DFT results

amorphous HfO2 with 6.7 OH/nm², reaction C6H15OSi* + H2O → C6H16OSi + OH* at a full inhibitor layer of butyl(dimethylamino)dimethylsilane (bound by SiMe2(nBu)(NMe2) + H* → SiC6H15* + C2H7N; 2.5 per nm²), 1.19 nm² supercell; r²SCAN+rVV10 (remark: crowded by its periodic images; one patch of a glass that a learned potential made); QTAIM charge of the reacting Hf atom at the transition state 2.74 e; QTAIM charge of the reacting H atom at the transition state 0.64 e
amorphous Al2O3 with 7.2 OH/nm², reaction O-H* + SiHCl3 → O-SiCl3* + H2, 1.11 nm² periodic slab, gas held at 10 Pa; transition-state theory on ωB97M-V//r²SCAN+rVV10 (remark: r2SCAN+rVV10 missed its lab check on sticking probabilities; a higher saddle may lie on the way; includes a surface proton's move; one patch of a glass that a learned potential made; other bonds change too; the slab has a lower form); log10 of the first-order rate constant for reaction of the adsorbed species, in s⁻¹, at 250 °C 4.6
hydroxylated monoclinic ZrO2(-111) with 4.5 bridging OH nm⁻², reaction O-H* + MoO2(acac)2 → O-MoO2(acac)* + Hacac (MoO2(acac)2 = bis(acetylacetonato)dioxomolybdenum), 1.33 nm² periodic slab, gas held at 10 Pa; transition-state theory on HSE06-D3(BJ)//r²SCAN+rVV10 (remark: r2SCAN+rVV10 missed its lab check on sticking probabilities; includes a rearrangement of the surface; with estimated vibrations); log10 of the net turnover frequency in s⁻¹ at 150 °C, neglecting competing reactions 4.0; log10 of the net turnover frequency in s⁻¹ at 250 °C, neglecting competing reactions 4.1; log10 of the net turnover frequency in s⁻¹ at 350 °C, neglecting competing reactions 4.1; log10 of the net turnover frequency in s⁻¹ at 450 °C, neglecting competing reactions 4.0
wurtzite CoO(0001) with 5.7 bridging OH per nm² (a model of native cobalt oxide), reaction Ru(tmm)(CO)3 → Ru(tmm)(CO)2* + CO (Ru(tmm)(CO)3 = tricarbonyl(trimethylenemethane)ruthenium) at a full inhibitor layer of (dimethylamino)trimethylsilane (bound by SiMe3(NMe2) + H* → SiC3H9* + C2H7N; 2.8 per nm²), less one molecule per cell,, 1.40 nm² periodic slab, gas held at 10 Pa; transition-state theory on optB88-vdW//r²SCAN+rVV10 (remark: not checked against measurements; this method nearly closes the oxide's gap; with estimated vibrations); log10 of the net turnover frequency in s⁻¹ at 150 °C, neglecting competing reactions -10.7; log10 of the net turnover frequency in s⁻¹ at 250 °C, neglecting competing reactions -8.8; log10 of the net turnover frequency in s⁻¹ at 350 °C, neglecting competing reactions -7.5
clean Ir(111) surface, reaction MoCl5 → MoCl5* (between the inhibitors) at a full inhibitor layer of (dimethylamino)trimethylsilane (bound by SiMe3(NMe2) → SiC5H14N* + ½ H2; 1.9 per nm²), 1.59 nm² supercell; rev-vdW-DF2//r²SCAN+rVV10 (remark: not checked against measurements; the inhibitors move aside, over an unknown barrier); reaction energy from the separated reactants to the adsorbed products -2.50 eV
clean W(110) surface, reaction MoO2Br2 → MoO2Br* + Br* at a full inhibitor layer of aniline (bound by aniline → C6H6N* + ½ H2; 2.7 per nm²), less one molecule per cell,, 1.48 nm² periodic slab, gas held at 10 Pa; transition-state theory on rev-vdW-DF2//r²SCAN+rVV10 (remark: not checked against measurements; with estimated vibrations); activation energy of the reaction from the adsorbed state, from the local Arrhenius slope at 400 °C 0.28 eV; log10 of the first-order rate constant for reaction of the adsorbed species, in s⁻¹, at 400 °C 11.1; log10(k_rev/s⁻¹) at 400 °C 11.6; log10(r_fwd / s⁻¹) per site at 400 °C, reverse reaction neglected 4.1
clean TiN (100) facet, tricarbonyl(trimethylenemethane)ruthenium adsorbed on a full inhibitor layer of diethyl disulfide (bound by Et2S2 → 2 C2H5S*; 2.8 per nm²), 1.78 nm² periodic slab, gas held at 10 Pa; transition-state theory on r²SCAN+rVV10 (remark: not checked against measurements; its electronic state is in doubt; with estimated vibrations); log10 of the equilibrium fractional coverage by the intact molecule at 250 °C, ignoring reactions -9.8
clean Ru(0001) surface, reaction Ru(tmm)(CO)3 → Ru(tmm)(CO)2* + CO* (Ru(tmm)(CO)3 = tricarbonyl(trimethylenemethane)ruthenium) at a full inhibitor layer of p-toluidine (bound by toluidine → C7H8N* + ½ H2; 1.9 per nm²), 1.57 nm² periodic slab, gas held at 10 Pa; transition-state theory on optB88-vdW//r²SCAN+rVV10 (remark: not checked against measurements; from a constrained structure, not a true saddle; the inhibitors move aside, over an unknown barrier; the top may be a constrained point on the way into the layer; with estimated vibrations); log10 of the net turnover frequency in s⁻¹ at 150 °C, neglecting competing reactions -6.3; log10 of the net turnover frequency in s⁻¹ at 250 °C, neglecting competing reactions -5.4; log10 of the net turnover frequency in s⁻¹ at 350 °C, neglecting competing reactions -4.8
Cl/Si0.5Ge0.5(100)-(2×1) (two Cl per dimer, one on each atom), reaction Cl* + SiH3Cl → H* + SiH2Cl2, 1.22 nm² supercell; rev-vdW-DF2//r²SCAN+rVV10 (remark: r2SCAN+rVV10 missed its lab check on barriers; one random arrangement of the alloy); activation barrier relative to the adsorbed state 1.33 eV; saddle-point energy relative to the isolated reactants 1.15 eV
clean Pt(111) surface, reaction [C4H9O3P]H* + MoO2Cl2 → [C4H9O3P]MoO2Cl* + HCl at a full inhibitor layer of butylphosphonic acid (bound by BuPO3H2 → PC4H10O3* + ½ H2; 4.8 per nm²), 1.67 nm² supercell; r²SCAN+rVV10 (remark: not checked against measurements); saddle-point energy relative to the isolated reactants 0.16 eV; activation barrier relative to the adsorbed state 0.94 eV
bare NiSi(010), in the setting Pnma, whose b is the shortest axis, bis(ethylcyclopentadienyl)ruthenium adsorbed on a full inhibitor layer of butanethiol (bound by BuSH → C4H9S* + H*; 4.4 per nm²), less one molecule per cell,, 1.13 nm² cell, gas at 10 Pa; transition-state theory on r²SCAN+rVV10 (remark: not checked against measurements; a better pose may have been missed; the reference layer relaxed to a lower form; the slab has a lower form; with estimated vibrations); log10 of the equilibrium fractional coverage by the intact molecule at 250 °C, ignoring reactions -9.0
native oxide of molybdenum, modeled as amorphous MoO3 with 4.1 OH per nm², reaction O-H* + Ru(EtCp)(dmpd) → O-Ru(dmpd)* + EtCpH (Ru(EtCp)(dmpd) = (2,4-dimethylpentadienyl)(ethylcyclopentadienyl)ruthenium), 1.46 nm² periodic slab, gas held at 10 Pa; transition-state theory on optB88-vdW//r²SCAN+rVV10 (remark: r2SCAN+rVV10 missed its lab check on sticking probabilities; a spin crossing wasn't calculated; an approximate top, which may be no true saddle; an electron probably moves on adsorption; its electronic state is in doubt; one patch of a glass that a learned potential made; the adsorbed molecule is an ion; the path was followed in a higher electronic state; with estimated vibrations); log10 of the net turnover frequency in s⁻¹ at 150 °C, neglecting competing reactions -5.2; log10 of the net turnover frequency in s⁻¹ at 250 °C, neglecting competing reactions -2.0; log10 of the net turnover frequency in s⁻¹ at 350 °C, neglecting competing reactions -0.1; log10 of the net turnover frequency in s⁻¹ at 450 °C, neglecting competing reactions -0.1
Ge(100)-(2×1):H with one H per dimer atom, reaction AsH3 → AsH2* + H*, 1.28 nm² supercell; r²SCAN+rVV10 (remark: not checked against measurements); reaction energy from the separated reactants to the adsorbed products 0.34 eV
clean Co(0001) surface, reaction Ru(EtCp)(dmpd) → C14H19Ru* + H* (by C-H scission; Ru(EtCp)(dmpd) = (2,4-dimethylpentadienyl)(ethylcyclopentadienyl)ruthenium), 0.84 nm² supercell; rev-vdW-DF2//r²SCAN+rVV10 (remark: not checked against measurements); energy of the adsorbed products relative to the separated reactants, with surface annealing -1.77 eV
Si(100)-(2×1), with one NH2 and one H on each dimer, and every NH2 on the same side of the row, reaction Si-H* + Hf(MeCp)2Me(OMe) → Si-Hf(MeCp)2(OMe)* + CH4 (Hf(MeCp)2Me(OMe) = methoxo(methyl)bis(methylcyclopentadienyl)hafnium), 1.18 nm² cell; r²SCAN+rVV10; d_TS(H–C) of the bond formed in the reaction 1.34 angstrom; d_TS(Hf–Si) of the bond formed in the reaction 4.14 angstrom; d_TS(Si–H) of the bond cleaved in the reaction 2.00 angstrom; d_TS(Hf–C) of the bond cleaved in the reaction 2.41 angstrom; TS imaginary frequency (lower bound) 1002 cm^-1
O-Mo(PhEt)(PhEt·H)*-modified a-TiO2 (4.1 OH per square nanometre), the chemisorbed product of O-H* + Mo(PhEt)2 → O-Mo(PhEt)(PhEt·H)*, reaction Mo(PhEt)(PhEt·H)* + H2 → MoH(PhEt)* + PhEt·H2, 1.46 nm² periodic slab, gas held at 10 Pa; transition-state theory on r²SCAN+rVV10 (remark: not checked against measurements; one patch of a glass that a learned potential made; other bonds change too; the precursor's own reaction is doubtful); Arrhenius activation energy for desorption of the gaseous product at 250 °C 0.79 eV; log10 of the pre-exponential of the product desorption step in s⁻¹ at 250 °C 19.1; log10 of the desorption rate constant of the gaseous product in s⁻¹ at 250 °C 11.4
hydroxylated rutile SnO2(110), with 4.7 terminal OH and 4.7 bridging OH per nm², reaction O-H* + HfCl4 → O-HfCl3* + HCl at a full inhibitor layer of (dimethylamino)trimethylsilane (bound by SiMe3(NMe2) + H* → SiC3H9* + C2H7N; 2.3 per nm²), 1.29 nm² supercell; r²SCAN+rVV10 (remark: not checked against measurements; sensitive to the slab's thickness); reaction energy between isolated reactants and isolated products 0.22 eV
clean Cu(111) surface, reaction HfCp2Me2 → HfC11H13* + CH3* (HfCp2Me2 = bis(cyclopentadienyl)dimethylhafnium) at a full inhibitor layer of acetic acid (bound by AcOH → C2H3O2* + ½ H2; 6.7 per nm²), less one molecule per cell,, 1.48 nm² supercell; optB88-vdW//r²SCAN+rVV10 (remark: not checked against measurements; the inhibitors move aside, over an unknown barrier); reaction energy from the separated reactants to the adsorbed products -0.78 eV
amorphous SiO2 with 4.1 OH per nm², reaction [C8H17O3P]H* + Hf(NMe2)4 → [C8H17O3P]Hf(NMe2)3* + HNMe2 (Hf(NMe2)4 = tetrakis(dimethylamido)hafnium) at a full inhibitor layer of octylphosphonic acid (bound by OctPO3H2 + OH* → PC8H18O3* + H2O; 4.1 per nm²), 1.45 nm² cell, gas at 10 Pa; transition-state theory on HSE06-D3(BJ)//r²SCAN+rVV10 (remark: not checked against measurements; one patch of a glass that a learned potential made; the slab has a lower form; with estimated vibrations); activation energy of the reaction from the adsorbed state, from the local Arrhenius slope at 250 °C 2.18 eV; log10 of the first-order rate constant for reaction of the adsorbed species, in s⁻¹, at 250 °C -11.1; lg of the reactive collision probability at the surface at 250 °C -24.3
a-Si3N4 with an areal density of 4.3 per nm² for NH2 and 4.3 per nm² for NH, reaction N-H* + Ni(dmap)2 → N-Ni(dmap)* + Hdmap (Ni(dmap)2 = bis(1-dimethylamino-2-propoxo)nickel), 2.33 nm² supercell; rev-vdW-DF2//r²SCAN+rVV10 (remark: not checked against measurements; its edge-sharing tetrahedra may be unusually reactive; one patch of a glass that a learned potential made; the slab has a lower form); reaction energy between isolated reactants and isolated products 0.85 eV; reaction energy from the separated reactants to the separated products, with the surface annealed 0.63 eV
clean Mo(110) surface, Mo(CO)6 adsorbed on a full inhibitor layer of N,N-dimethylaniline (bound by PhNMe2 → C8H10N* + ½ H2; 2.0 per nm²), 1.54 nm² supercell; transition-state theory on optB88-vdW//r²SCAN+rVV10 (remark: not checked against measurements; with estimated vibrations); Arrhenius parameter E_a of molecular desorption at 250 °C 0.59 eV; common logarithm of k_des in s⁻¹ for the molecularly adsorbed species leaving intact at 150 °C 9.3; common logarithm of k_des in s⁻¹ for the molecularly adsorbed species leaving intact at 250 °C 10.7; common logarithm of k_des in s⁻¹ for the molecularly adsorbed species leaving intact at 350 °C 11.6
hydroxylated wurtzite ZnO(0001), with 5.6 bridging OH per nm², reaction O-H* + Hf(NEtMe)4 → O-Hf(NEtMe)3* + HNEtMe (Hf(NEtMe)4 = tetrakis(ethylmethylamido)hafnium), 1.08 nm² cell; r²SCAN+rVV10 (remark: this method missed its lab check on barriers; crowded by its periodic images; other bonds change too; the polar slab has an unscreened field); saddle-point energy relative to the isolated reactants -2.70 eV
Ru(0001) (bare) vs. amorphous HfO2 (bare), initial uptake of tricarbonyl(trimethylenemethane)ruthenium with no inhibitor, precursor partial pressure 10 Pa; transition-state theory on rev-vdW-DF2//r²SCAN+rVV10 (no better than guessing on published processes) (remark: this method missed its lab check on sticking probabilities; first steps on ideal surfaces, not a film's selectivity; one patch of a glass that a learned potential made; the limits are for a further step that takes 1 s or no time; this approach missed its lab check on selectivity; uptake on Ru(0001) may be too high); lower bound of the common logarithm of the ratio of the uptake rate on Ru(0001) to that on clean HfO2 at 150 °C 0.2; lower bound of the common logarithm of the ratio of the uptake rate on Ru(0001) to that on clean HfO2 at 250 °C 0.9; lower bound of the common logarithm of the ratio of the uptake rate on Ru(0001) to that on clean HfO2 at 350 °C 1.7; upper limit of log10 of the uptake rate on Ru(0001) over that on bare HfO2 at 150 °C 7.5; upper limit of log10 of the uptake rate on Ru(0001) over that on bare HfO2 at 250 °C 9.8; upper limit of log10 of the uptake rate on Ru(0001) over that on bare HfO2 at 350 °C 9.0
distorted cubic TaN(100), bare, reaction Ru(EtCp)(dmpd) → C14H19Ru* + H* (by C-H scission, on the surface's metal atoms; Ru(EtCp)(dmpd) = (2,4-dimethylpentadienyl)(ethylcyclopentadienyl)ruthenium), 1.54 nm² periodic slab, gas held at 10 Pa; transition-state theory on rev-vdW-DF2//r²SCAN+rVV10 (remark: this method missed its lab check on sticking probabilities; a higher saddle may lie on the way; a structure isn't fully relaxed; crowded by its periodic images; its electronic state is in doubt; other bonds change too; the adsorbed molecule has a nearly broken bond; the ideal slab's distortion is peculiar to this cell); activation energy of the reaction from the adsorbed state, from the local Arrhenius slope at 250 °C 1.52 eV; log10 of the first-order rate constant for reaction of the adsorbed species, in s⁻¹, at 250 °C -0.1